When the reaction CH3CH2I* → CH3CHI* + H* on Ir(111) precovered with 11.6 F per nm² (1.03 nm² cell) is calculated with optB88-vdW//rev-vdW-DF2 (remark: the same calculation in rev-vdW-DF2 missed its lab check on clean surfaces' barriers; any barrier to entering the layer is left out), the TS energy vs. gas-phase reactant is -1.61 eV.
When the reaction CH3CH2I* → CH2CH2I* + H* on Rh(111) precovered with 3.0 PF3 per nm² (1.01 nm² cell) is calculated with r2SCAN+rVV10//rev-vdW-DF2 (remark: the same calculation in rev-vdW-DF2 missed its lab check on clean surfaces' barriers; any barrier to entering the layer is left out; the slab's lower magnetic state isn't used; further bonds break past the saddle), the TS energy vs. gas-phase reactant is -0.81 eV.
We ran r2SCAN+rVV10//rev-vdW-DF2 on the reaction Ru(CH2CHCH2)2(cod)* → Ru(cyclo[CCH2CH2CHCHCH2CH2CH])(CH2CHCH2)2* + H* on Ru(0001) precovered with 7.5 CO per nm² (1.59 nm² cell, cod: 1,5-cyclooctadiene) (remark: the same calculation in rev-vdW-DF2 missed its lab check on clean surfaces' barriers; the barrier may be too high, as the path starts above the reactants' lowest state; any barrier to entering the layer is left out) and found that its TS energy vs. gas-phase reactant is -0.43 eV.
We ran RPBE//rev-vdW-DF2 on the reaction (CH3)3CNH2* → (CH3)3CNH* + H* on Mo(110) precovered with 8.0 Cl per nm² (1.12 nm² cell) (remark: the layer rearranges into a higher form than its reference, and a lower one may exist) and found that its TS energy vs. gas-phase reactant is 2.60 eV and its difference in gas-referenced transition-state energy between the covered and clean surfaces (covered − clean) is 2.05 eV.
When the reaction Si2H6* → 2 SiH3* on Si-terminated PtSi(011) (axes b < a < c) precovered with 17.7 Pt per nm² (1.58 nm² cell) is calculated with r2SCAN+rVV10//rev-vdW-DF2 (remark: the same calculation in rev-vdW-DF2 missed its lab check on clean surfaces' barriers; only an estimate, as no saddle converged; a reactant or product has no intact minimum), the TS energy vs. gas-phase reactant is -0.42 eV.
We ran r2SCAN+rVV10//rev-vdW-DF2 on H loss from SiH2Cl2* to form SiHCl2* and H* on the Si-terminated (111) facet of C54-type TiSi2 already bearing 15.4 F adatoms per nm² (1.36 nm² cell) (remark: the same calculation in rev-vdW-DF2 missed its lab check on clean surfaces' barriers; the layer has a lower arrangement that the search missed; the surface itself rearranges; counts from the reactant's rearranged layer; may include a further rebuilding of the surface) and found that its TS energy vs. gas-phase reactant is 1.02 eV.
When the SiH3Cl* → SiH3* + Cl* step on a CoSi(100) slab with Co/Si termination and 3.2 Me-amd per nm² already adsorbed (1.56 nm² cell, Me-amd: N,N'-dimethylacetamidinate) is calculated with r2SCAN+rVV10//rev-vdW-DF2 (remark: the same calculation in rev-vdW-DF2 missed its lab check on clean surfaces' barriers; the layer has a lower arrangement that the search missed; the slab's lower magnetic state isn't used), the TS energy vs. gas-phase reactant is -0.10 eV.